First-principles data

crystal, symmetry, method, spin-orbit-induced spin splitting in the valence band [meV], VB spin-splitting coefficient α [eV Å], energy separation of the spin-split conduction bands [meV], conduction band spin splitting parameter αc [eV Å]
C5H5CoN2S2, "P21/c, No. 14", r2SCAN with spin–orbit coupling, 0.00, 0.00, 0.00, 0.00